Calculated properties

Formula & Space group & Method & Remark & Formation energy [eV per atom] & experiment \\
\hline
PbGeSi$_{4}$ & #44 & WC & doubtful: it includes the strain energy of another functional's geometry & 0.23 & - \\
Ca$_{2}$Au$_{3}$Si & #25 & HSE06 & - & -0.64 & - \\
Au3Zn & P4/mmm & r²SCAN+SOC & - & -0.13 & - \\
Hf$_{3}$Te$_{2}$Se & #155 & vdW-DF3-opt2 & - & -0.85 & - \\
MgScTa & #107 & PET-MAD-S 1.6 (machine-learned potential) & - & 0.11 & - \\
Zr2ZnN & P63/mmc & MACE-MPA-0 (machine-learned potential) & - & -0.99 & - \\
MgBeGe2As4 & I-4 & rVV10 & - & -0.17 & - \\
Y$_{2}$AgSn & #225 & PET-OMat-S (machine-learned potential) & - & -0.55 & - \\
SrMgBeN$_{2}$ & #107 & r²SCAN & - & -0.74 & - \\
Li2CdSnSe2Te2 & C2 & PBEsol+D3 & - & -0.63 & - \\
RbClF2 & R-3m & SevenNet-l3i5 (machine-learned potential) & doubtful: it relaxed to a cell whose proportions differ from the given one's by over 8% & -1.68 & - \\
Y$_{3}$BiSe$_{4}$F$_{4}$ & #156 & r²SCAN+D3(BJ) & - & -2.78 & - \\
In$_{3}$GaN$_{3}$Sb & #6 & PBEsol & - & 0.18 & - \\
TaOs$_{2}$In & #225 & RPA@r²SCAN & doubtful: it includes the strain energy of another functional's geometry & -0.12 & - \\
Cd$_{3}$S$_{2}$Te & #156 & PBEsol+D3(BJ) & - & -0.50 & - \\
Li$_{2}$CaMgCl$_{6}$ & #146 & PET-MAD-S 1.6+D3(BJ) (machine-learned potential) & - & -2.35 & - \\
Mg$_{2}$ScWS$_{5}$O & #1 & HSE06 & - & -1.37 & - \\
Ge$_{5}$Sn & #4 & PET-OMat-S (machine-learned potential) & - & 0.14 & - \\
TaPd$_{2}$ & #71 & LAK & doubtful: it includes the strain energy of another functional's geometry & -0.30 & - \\
Ca2CdO3 & Immm & RPA@r²SCAN & - & -2.59 & - \\
RbCsMgBr$_{4}$ & #107 & PBEsol & - & -1.80 & - \\
ordered Ca$_{3}$In$_{0.5}$Ga$_{0.5}$O & #225 & r²SCAN & - & -1.54 & - \\
rock salt InP & #225 & PET-OMat-S (machine-learned potential) & - & 0.02 & InP (F-43m): formation enthalpy -88.7 kJ/mol (298 K) \\
TiMoAu & #129 & SevenNet-0 (machine-learned potential) & - & -0.42 & - \\
V$_{6}$PtCd & #200 & PBEsol & - & -0.09 & - \\
Rb2SnBrCl3I2 & Fmm2 & r²SCAN & - & -1.50 & - \\
ordered K$_{0.25}$Rb$_{0.75}$SrAs & #107 & HSE06 & - & -0.88 & - \\
Zr3TiN4O2 & Cm & MACE-MPA-0 (machine-learned potential) & - & -2.05 & - \\
ordered Cd$_{0.2}$Zn$_{0.8}$S$_{0.8}$Se$_{0.2}$ & #119 & WC & doubtful: it includes the strain energy of another functional's geometry & -0.75 & - \\
Ta$_{6}$AlSn & #200 & BEEF-vdW & - & -0.05 & - \\
Sc$_{2}$InY$_{2}$N$_{5}$ & #12 & PET-OMAD-S (machine-learned potential) & - & -1.52 & - \\
Ca$_{2}$Cu$_{2}$BiAs & #187 & LDA & - & -0.65 & - \\